Relaxed structures from a DFT study of the aqueous oxidation of the Si-H bond of Si(GeH3)3-H (a cluster model of SiGe) by H2O2 with F⁻; 3 further explicit waters, its parts already together, multistep oxidation

They can include metastable forms and fragments. Learned potentials proposed many of the starting structures.

The reactants' complex (1 F, 3 Ge, 18 H, 5 O and 1 Si atoms, charge -1, singlet), relaxed in B3LYP-D4 in a continuum of water:
28
pbc="F F F"
Ge 0.03 -3.171 0.392
Si 1.823 -1.723 -0.241
Ge 1.614 -1.132 -2.55
Ge 1.833 0.197 1.186
H 3.113 -2.448 -0.067
O -0.874 3.404 1.34
O -1.057 4.04 0.054
F -2.545 1.5 1.235
O -1.719 0.432 -0.97
O -2.233 -0.622 2.737
O 0.17 2.274 -1.586
H -0.011 -4.448 -0.474
H -1.318 -2.437 0.216
H 0.143 -3.593 1.873
H 2.495 0.087 -2.894
H 0.156 -0.795 -2.913
H 2.063 -2.313 -3.439
H 2.588 -0.112 2.497
H 0.399 0.618 1.544
H 2.531 1.392 0.501
H -1.558 2.656 1.323
H -0.545 3.443 -0.56
H -2.064 0.811 -0.111
H -1.445 -0.473 -0.758
H -1.854 -1.285 2.14
H -2.343 0.189 2.17
H 1.042 2.003 -1.261
H -0.433 1.51 -1.386

The products' complex (1 F, 3 Ge, 18 H, 5 O and 1 Si atoms, charge -1, singlet), relaxed in B3LYP-D4 in a continuum of water:
28
pbc="F F F"
Ge 1.325 -2.643 -1.662
Si 0.236 -1.587 0.187
Ge 0.448 -2.968 2.139
Ge -2.101 -1.368 -0.315
H 1.536 1.014 -0.886
O 0.989 -0.125 0.408
O 1.736 1.813 -1.424
F 0.047 1.696 1.835
O -2.047 2.359 0.439
O 1.556 3.555 0.774
O -0.947 2.319 -2.146
H 2.831 -2.85 -1.389
H 1.189 -1.796 -2.947
H 0.697 -4.027 -1.935
H -0.21 -4.346 1.906
H -0.237 -2.324 3.366
H 1.93 -3.208 2.506
H -2.718 -2.774 -0.494
H -2.35 -0.575 -1.616
H -2.875 -0.665 0.823
H 0.586 0.577 1.029
H 1.768 2.523 -0.743
H -1.276 2.084 1.009
H -2.698 1.649 0.542
H 0.986 4.315 0.587
H 0.964 2.894 1.228
H -1.365 2.321 -1.256
H 0.001 2.136 -1.962

An intermediate (1 F, 3 Ge, 18 H, 5 O and 1 Si atoms, charge -1, singlet), relaxed in B3LYP-D4 in a continuum of water:
28
pbc="F F F"
Ge 1.316 -2.114 1.292
Si 1.436 -0.019 0.137
Ge 3.777 0.426 1.071
Ge 0.584 1.945 1.238
H 2.011 0.002 -1.24
O -0.381 -1.302 -1.552
O -0.311 -0.185 -0.611
F -3.53 0.762 -2.708
O -1.421 1.706 -2.038
O -2.369 -0.683 1.134
O -3.103 -1.658 -1.375
H -0.012 -2.897 1.136
H 2.452 -3.073 0.856
H 1.519 -1.885 2.81
H 4.008 0.4 2.621
H 4.405 1.809 0.675
H 4.871 -0.577 0.56
H 1.256 3.217 0.665
H 0.981 1.885 2.733
H -0.944 2.189 1.187
H -1.352 -1.51 -1.533
H -0.846 1.867 -2.803
H -0.946 1.014 -1.476
H -2.624 1.177 -2.445
H -1.575 -0.449 0.592
H -2.748 0.17 1.393
H -3.382 -0.866 -1.878
H -3.074 -1.352 -0.441

An intermediate (1 F, 3 Ge, 18 H, 5 O and 1 Si atoms, charge -1, singlet), relaxed in B3LYP-D4 in a continuum of water:
28
pbc="F F F"
Ge 0.699 2.539 1.126
Si -0.892 1.006 -0.137
Ge -2.626 2.652 -0.13
Ge 0.568 0.99 -2.033
H -0.762 0.038 0.984
O -0.443 -3.033 -1.569
O -1.323 -2.706 -0.477
F -2.023 -0.247 -0.958
O -0.227 -2.667 2.073
O 2.028 -2.249 -0.876
O 2.068 -1.231 1.654
H 1.36 3.76 0.401
H 1.958 1.767 1.667
H 0.146 3.197 2.439
H -2.088 3.992 -0.69
H -3.109 2.952 1.311
H -3.89 2.295 -0.954
H 0.23 -0.048 -3.133
H 2.046 0.751 -1.633
H 0.537 2.384 -2.708
H 0.453 -2.712 -1.258
H -1.615 -1.774 -0.685
H -0.59 -2.729 1.158
H -0.011 -3.579 2.321
H 2.083 -1.819 0.017
H 2.323 -1.566 -1.497
H 1.879 -0.279 1.689
H 1.221 -1.682 1.899
